Calculated properties

At the PBEsol (partly with r2SCAN force constants) + T-matrix and Boltzmann transport level, Mg on the Si site in 4H-carborundum (4H structure, k site of the Si sublattice, defect charge -2, 1e20 defects per cm³, BTE-RTA at 300 K, phonon-carrier scattering excluded) (remark: the same calculation in r2SCAN missed its lab check on dopants that give free carriers; the defect's scattering is probably a little low) shows a phonon frequency at 50% cumulative lattice thermal conductivity of 3.9 THz and a phonon MFP at 50% thermal conductivity accumulation of 1000 nm.